Task: estimate the rev-vdW-DF2 result for IrO2 adsorbed on Ir(111).
Answer: minimum Ir(ads)-Ir(surf) bond distance 2.49 Å, minimum adsorbate–surface O–Ir distance 2.00 Å and longest Ir-O bond length in the adsorbate 1.86 Å